DFT results

Formula & Space group & Method & Result \\
\hline
CsAcZnO3 & P21/m & r2SCAN & effective mass of electrons at an angle of 10° to the normal of the (100) plane 0.36 mₑ; m$_e$* along b 0.44 mₑ; electron m* at 10° relative to the c axis 0.53 mₑ \\
ZrWAl & R-3m, No. 166 & r2SCAN & cell volume per atom 18.2 Å³ per atom \\
SrIrAgGe & P4/nmm, No. 129 & r2SCAN & Ir 5d PDOS per atom integrated over occupied states 8.2; band center ε_5d − E$_F$ of occupied Ir states -3.18 eV; Ag 4d PDOS per atom integrated over occupied states 9.9; band center ε_4d − E$_F$ of occupied Ag states -4.82 eV; Ge 4s PDOS per atom integrated over occupied states 1.6; band center ε_4s − E$_F$ of occupied Ge states -9.13 eV \\
Sc$_3$Cu$_2$Zn$_7$ & R-3m, No. 166 & r2SCAN & volume-normalized absorption cross section of a small nanosphere in water (400–700 nm) 24 μm²/μm³; volume-normalized absorption cross section of a small nanosphere in water (700–1350 nm) 4.7 μm²/μm³ \\
Zr2RhIrBi2 & Pm & r2SCAN shifted to the HSE06 gap & long-wavelength refractive index 4.04; ε$_∞$ 16.4; n(589 nm) 4.93; Δn (long-wavelength limit) 0.003; Δn(589 nm) 0.031; direct optical absorption onset E$_{onset}$ at 1 μm⁻¹ 1.31 eV \\
Mg$_4$VRh$_5$ & P4/mmm, No. 123 & r2SCAN & R at λ = 450 nm 53 %; R at λ = 550 nm 56 %; R at λ = 633 nm 57 %; R at λ = 650 nm 58 % \\
EuCoOS & P6$_3$mc, No. 186 & r2SCAN & plasma frequency 0.62 eV; square root of the mean-square Fermi velocity 0.83 ×10⁵ m/s; ρ·λ 136 ×10⁻¹⁶ Ω m²; ω$_p$,min 0.59 eV; maximum plasma frequency 0.68 eV; ρλ along the most favorable axis 126 ×10⁻¹⁶ Ω m² \\
PbMnCl$_6$ & C2/c, No. 15 & r2SCAN+U+rVV10 & V$_{zz}$ at the Pb nucleus 13.7 ×10²¹ V/m²; quadrupole asymmetry parameter for lead 0.01; V$_{zz}$ at the Mn nucleus 0.38 ×10²¹ V/m²; quadrupole asymmetry parameter for manganese 0.78; magnitude of e²qQ/h at the Mn site 3.07 MHz; max. NQR freq. (Mn) 0.842 MHz \\
Tl$_2$TcBr$_6$ & Fm-3m, No. 225 & r2SCAN+rVV10 & cell volume per atom 29.7 Å³ per atom \\
LaY2Ir7Cu2 & R-3m & r2SCAN & ρλ along the worst axis 39.9 ×10⁻¹⁶ Ω m² \\
Sr$_4$Cu$_3$In & Pmm2, No. 25 & r2SCAN & volume-normalized absorption cross section of a small nanosphere in water (400–700 nm) 41 μm²/μm³; volume-normalized absorption cross section of a small nanosphere in water (700–1350 nm) 6.5 μm²/μm³ \\
CsBaP$_3$ & C2/m, No. 12 & r2SCAN+rVV10 & m$_e$* along b 0.45 mₑ; m$_e$* (15° from [100]) 2.6 mₑ; electron m* at 15° relative to the a–b plane normal 5.8 mₑ \\
NbVIr$_2$ & P4/mmm, No. 123 & r2SCAN & partial DOS of Nb 4d states at E$_F$ per eV and Nb atom 0.60; partial DOS of V 3d states at E$_F$ per eV and V atom 0.75; partial DOS of Ir 5d states at E$_F$ per eV and Ir atom 0.25 \\
K2PO2N & Cmcm & r2SCAN & electron density-of-states effective mass 0.53 mₑ; N$_c$ at 300 K 9.5e+18 per cm³; energy offset of the second conduction band from the first 1.42 eV; effective hole mass 1.0 mₑ; hole DOS effective mass 3.3 mₑ; N$_v$ at 300 K 1.5e+20 per cm³ \\
LaScIn$_2$ & P4/mmm, No. 123 & r2SCAN & compression modulus 58 GPa \\
SrFeIrAs$_2$ & I-4m2, No. 119 & r2SCAN & closest Fe–As contact distance 2.45 Å; closest Ir–As contact distance 2.45 Å; closest Sr–As contact distance 3.31 Å \\
ordered Sr$_{0.5}$Ca$_{0.5}$SnTe$_2$ & P2/m, No. 10 & HSE06 & calculated minimum direct energy gap 1.55 eV; calculated E$_g$^SOC 1.36 eV; calculated minimum direct band gap with spin-orbit coupling 1.36 eV \\
Ba$_3$GaSb$_3$ & Pnma, No. 62 & r2SCAN+rVV10 & Ba 5p PDOS per atom integrated over occupied states 6.0; centre of gravity of the occupied Ba 5p states with respect to the top of the valence band -13.50 eV; Ga 4s PDOS per atom integrated over occupied states 1.2; centre of gravity of the occupied Ga 4s states with respect to the top of the valence band -6.71 eV; Ga 4p PDOS per atom integrated over occupied states 2.2; Sb 5s PDOS per atom integrated over occupied states 1.7 \\
Cu$_2$Au$_2$Ga & C2/c, No. 15 & r2SCAN & V$_{zz}$ at the Cu nucleus 1.36 ×10²¹ V/m²; quadrupole asymmetry parameter for copper 0.53; magnitude of e²qQ/h at the Cu site 7.22 MHz; max. NQR freq. (Cu) 3.77 MHz; V$_{zz}$ at the Ga nucleus -3.09 ×10²¹ V/m²; quadrupole asymmetry parameter for gallium 0.26 \\
Fr3Sn2Br7 & I4/mmm & r2SCAN+rVV10 & average Bader volume per Fr atom 46.3 Å³; average Bader volume per Sn atom 21.9 Å³; average Bader volume per Br atom 41.8 Å³ \\
Y$_3$Au$_4$Al$_2$ & Amm2, No. 38 & r2SCAN & ρλ along the worst axis 26.9 ×10⁻¹⁶ Ω m² \\
ZrCu$_3$Ga & P2$_1$/m, No. 11 & r2SCAN & plasma frequency 3.90 eV; square root of the mean-square Fermi velocity 4.15 ×10⁵ m/s; ρ·λ 14.7 ×10⁻¹⁶ Ω m²; ω$_p$,min 2.83 eV; maximum plasma frequency 4.99 eV; ρλ along the most favorable axis 9.27 ×10⁻¹⁶ Ω m² \\
SrAu$_9$Al$_3$ & C2/m, No. 12 & r2SCAN & R at λ = 450 nm 62 %; R at λ = 550 nm 68 %; R at λ = 633 nm 72 %; R at λ = 650 nm 73 % \\
SrLaAgSe$_2$S & Cmcm, No. 63 & r2SCAN+rVV10 & average electron effective mass 0.81 mₑ \\